DFT results

## amorphous ternary oxide containing indium and zinc in a mole ratio of 1 to 5, Zn atom (neighbours O at 1.90, 1.99, 2.03 and 2.06 Å; nearest metal Zn at 2.68 Å; 2.35 Å from the defect) at interstitial H (charge +1; as a hydroxyl; nearest metals Zn at 2.3 Å, Zn at 2.4 Å, In at 2.5 Å, In at 2.7 Å and Zn at 2.9 Å)
r²SCAN results
remark: such values missed their lab check; a learned potential made the glass
⁶⁷Zn C_Q: -25.4 MHz
EFG asymmetry parameter η: 0.48

## a-InGaZnO (In:Ga:Zn = 2:1:2), Zn atom (bonded to 4 O; 3.71 Å from the defect) at an O vacancy holding one H (charge -1; as H on metal; the missing O was bonded to 1 In, 1 Ga and 1 Zn; nearest metals Ga at 1.5 Å, Zn at 1.9 Å, In at 2.0 Å, Zn at 3.4 Å and Zn at 3.7 Å)
r²SCAN results
remark: such values missed their lab check; a learned potential made the glass; it may ionize in a larger cell; metals trap two of the electrons, and in HSE06 such forms are almost never as stable as charge +1
⁶⁷Zn C_Q: 22.1 MHz
EFG asymmetry parameter η: 0.54

## a-InGaZnO (In:Ga:Zn = 2:1:3), Zn atom (bonded to 4 O; 3.73 Å from the defect) at an O vacancy holding one H (charge +1; as H on metal; the missing O was bonded to 2 In, 1 Ga and 1 Zn; nearest metals Ga at 1.7 Å, In at 2.2 Å, In at 2.5 Å, Zn at 2.5 Å and Ga at 3.2 Å)
LAK on r2SCAN geometries results
remark: such values missed their lab check; a learned potential made the glass
⁶⁷Zn C_Q: 21.5 MHz

## amorphous ternary oxide containing indium and zinc in a mole ratio of 1 to 2, Zn atom (bonded to 4 O; 3.39 Å from the defect) at an O vacancy with one H 2.5 Å away (charge -1; as H on metal; the missing O was bonded to 1 In and 3 Zn; the metals nearest to the vacant site are In at 1.6 Å, Zn at 1.8 Å, Zn at 1.8 Å, Zn at 2.1 Å and In at 3.4 Å)
LAK on r2SCAN geometries results
remark: such values missed their lab check; a learned potential made the glass; it may ionize in a larger cell; metals trap two of the electrons, and in HSE06 such forms are almost never as stable as charge +1
⁶⁷Zn C_Q: -10.4 MHz

## amorphous In-Zn oxide (In:Zn = 5:1), Zn atom (bonded to 4 O and 1 H; to 4 O without the defect; 2.16 Å from the defect) at an O vacancy holding two H (charge 0; as two H on metals; the missing O was bonded to 3 In; nearest metals In at 2.0 Å, In at 2.1 Å, In at 2.2 Å, In at 3.3 Å and Zn at 3.3 Å)
LAK on r2SCAN geometries results
remark: such values missed their lab check; a learned potential made the glass
⁶⁷Zn C_Q: 25.2 MHz

## amorphous ternary oxide containing gallium and zinc in a mole ratio of 1 to 5, Zn atom (bonded to 4 O at 1.91 to 2.04 Å), quenched structure 5, no defects
LAK on r2SCAN geometries results
remark: such values missed their lab check; a learned potential made the glass; the sign means little, as η is near 1
⁶⁷Zn C_Q: 20.2 MHz

## low-density a-InGaZnO4 (ρ = 5.53 g/cm³), Zn atom (bonded to 4 O; 3.45 Å from the defect) at an O vacancy holding one H (charge -1; as H on metal; the missing O was bonded to 3 In and 1 Zn; nearest metals Zn at 2.1 Å, In at 2.3 Å, In at 2.5 Å, In at 2.5 Å and In at 2.8 Å)
r²SCAN results
remark: such values missed their lab check; a learned potential made the glass; it may ionize in a larger cell; metals trap two of the electrons, and in HSE06 such forms are almost never as stable as charge +1
⁶⁷Zn C_Q: 27.4 MHz
EFG asymmetry parameter η: 0.58

## amorphous In-Ga-Zn oxide (In:Ga:Zn = 1:3:6), Zn atom (bonded to 4 O; 3.22 Å from the defect) at interstitial H (charge +1; as a hydroxyl; nearest metals Zn at 2.4 Å, Zn at 2.4 Å, Zn at 2.5 Å, In at 2.8 Å and Ga at 2.8 Å)
r²SCAN results
remark: such values missed their lab check; a learned potential made the glass; includes a lasting rearrangement of the glass
⁶⁷Zn C_Q: -22.2 MHz
EFG asymmetry parameter η: 0.57

## amorphous ternary oxide containing indium and zinc in a mole ratio of 1 to 3, Zn atom (bonded to 4 O; 3.62 Å from the defect) at an O vacancy with one H 3.4 Å away (charge -1; as H on metal; the missing O was bonded to 3 In and 1 Zn; the metals nearest to the vacant site are In at 1.7 Å, Zn at 2.0 Å, Zn at 2.2 Å, Zn at 2.7 Å and Zn at 3.0 Å)
HSE06 on r2SCAN geometries results
remark: such values missed their lab check; a learned potential made the glass; it may ionize in a larger cell; metals trap two of the electrons, and in HSE06 such forms are almost never as stable as charge +1
⁶⁷Zn C_Q: 13.4 MHz

## amorphous ternary oxide containing indium and zinc in a mole ratio of 2 to 1, Zn atom (bonded to 5 O at 2.01 to 2.39 Å), quenched structure 4, no defects
r2SCAN with semicore states results
remark: such values missed their lab check; a learned potential made the glass
⁶⁷Zn C_Q: -11.1 MHz

## amorphous In-Ga-Zn oxide (In:Ga:Zn = 4:1:1), Zn atom (bonded to 4 O; 2.43 Å from the defect) at interstitial H (charge +1; as a hydroxyl; nearest metals Zn at 2.4 Å, Ga at 2.5 Å, In at 2.6 Å, In at 2.8 Å and In at 2.9 Å)
r²SCAN results
remark: such values missed their lab check; a learned potential made the glass; the sign means little, as η is near 1
⁶⁷Zn C_Q: -20.7 MHz
EFG asymmetry parameter η: 0.98

## amorphous In-Ga-Zn oxide (In:Ga:Zn = 1:1:4), Zn atom (bonded to 4 O; 3.13 Å from the defect) at an O vacancy holding one H (charge -1; as H on metal; the missing O was bonded to 1 Ga and 2 Zn; nearest metals Ga at 1.6 Å, Zn at 1.7 Å, Zn at 2.3 Å, Zn at 3.1 Å and Zn at 3.2 Å)
r²SCAN results
remark: such values missed their lab check; a learned potential made the glass; metals trap two of the electrons, and in HSE06 such forms are almost never as stable as charge +1
⁶⁷Zn C_Q: 44.3 MHz
EFG asymmetry parameter η: 0.13